Calculated properties

| formula | space group | case | functional | remark | work function φ [eV] |
|---|---|---|---|---|---|
| Ti2Ni2Al | P4/mbm | (100) facet, 6.7 Å thick layer | MS-B86bl | - | 3.77 |
| La2Ni2Ga | Cmmm | (100) facet, 3.9 Å thick layer | HSE06 hybrid DFT | doubtful | 2.54 |
| RuRh2NiAl4 | P4mm | (110) surface, 10.5 Å film | r2SCAN+rVV10 | - | 4.91 |
| YCuBC | P4/nmm | (100) facet, 7.1 Å thick layer | r2SCAN meta-GGA | - | 3.41 |
| AgCu6 | R-3 | (11-20) facet, 3.4 Å thick layer | HSE06 hybrid DFT | doubtful | 4.49 |
| W3Te4 | - | (10-11)-oriented slab, ca. 14 Å thick, outermost tellurium exchanged for selenium | HSE12s | - | 5.09 |
| SrNi2Ga2 | P4/nmm | (100) facet, 8.4 Å thick layer | HSE06 hybrid DFT | - | 3.44 |
| Pd8Al | I4/mmm | (001) surface, 5.8 Å film | r2SCAN meta-GGA | - | 4.91 |
| Ti4TaRu5 | P4/mmm | (110) surface, 6.5 Å film | r2SCAN meta-GGA | - | 4.62 |
| YZrP2 | R-3m | (11-20) facet, 13.3 Å thick layer | SOGGA | - | 3.60 |
| MgRuIrGe | F-43m | (110) facet, 8.5 Å thick layer | MS1 | - | 4.46 |
| Nb2Sn3 | Cmce | (010) facet, 10.1 Å thick layer | r2SCAN meta-GGA | - | 4.83 |
| BaGeAs | P-6m2 | (11-20) surface, 18.3 Å film | DFT-LDA | - | 3.46 |
| W4Ni9 | R-3m | (10-11) surface, 3.9 Å film | HSE06 hybrid DFT | - | 4.82 |
| Ti2Ge | I4/mcm | (101) facet, 15.6 Å thick layer | HISS | - | 3.58 |
| Rh5NiIn6 | P2/m | (001) facet, 6.8 Å thick layer | vdW-DF3-opt1 | doubtful: the k-mesh, or the interpolation on it, may be too coarse | 4.87 |